Computed values

Calculations on Mo4SrBa3O16 (P1, No. 1) with r²SCAN+U yield a lattice thermal conductivity along the a axis at 300 K from the Boltzmann transport equation with r2SCAN+U of 2.16 W m⁻¹ K⁻¹, a b-axis κL at 300 K from the phonon BTE with r2SCAN+U of 1.86 W m⁻¹ K⁻¹, a κL along c at 300 K (r2SCAN+U, phonon BTE) of 1.92 W m⁻¹ K⁻¹, a r2SCAN+U Boltzmann-transport lattice thermal conductivity κl along the highest-κ direction at 300 K of 2.17 W m⁻¹ K⁻¹, a Λ50 (r2SCAN+U phonon BTE, 300 K) of 17.5 nm and a r2SCAN+U BTE mean phonon thermal conductivity at 300 K neglecting phonon-isotope scattering of 1.98 W m⁻¹ K⁻¹.
Calculations on SiTe (Cmc21) (scheme: MBD-FI, parts: layers) with HSE06+MBD-FI (on r²SCAN+rVV10's structures) yield a HSE06+MBD-FI exfoliation energy of 16.2 meV/Å².